Computed values

cesium rubidium calcium antimonide CsRbCa2Sb2 (space group No. 99) by r2SCAN+rVV10 → field gradient Vzz (Cs) -0.35 ×10²¹ V/m², field gradient's asymmetry (Cs) 0.00, quadrupole coupling size (Cs) 0.029 MHz, highest NQR line (Cs) 0.006 MHz, field gradient Vzz (Rb) -0.47 ×10²¹ V/m², field gradient's asymmetry (Rb) 0.00